Calculated properties

Task: estimate the HSE result for PbSnSSe (R3m).
Answer: computed band gap 0.42 eV

Task: estimate the GGA-PBEsol result for a substitutional antimony impurity at the selenium site (next to 3 Cd and 1 Hg) in ordered Cd0.75Hg0.25Se0.5Te0.5 (Pm) (1-in-8 replacement) (remark: doubtful: the moment doesn't fit the electron count, so bands are partly filled on this k-mesh).
Answer: net spin moment of the cell 0.549 μB and largest spin moment on one atom 0.105 μB

Q: What does r²SCAN give for a neutral vacant palladium site (next to 2 Cu, 6 In and 6 Pd) in Pd-Cu-In compound Pd6CuIn5 (C2/m) (cell size N_atoms = 24)?
A: The density of states within about 0.4 eV of the Fermi level is 0.356 states/eV per atom.

Q: What does GGA-PBEsol give for a substitutional palladium impurity at the nickel site (site 1 of 3) in Fe-Pt-Ni compound Fe4PtNi3 (P4/mmm) (1-in-12 replacement)?
A: The substitution energy is 0.17 eV.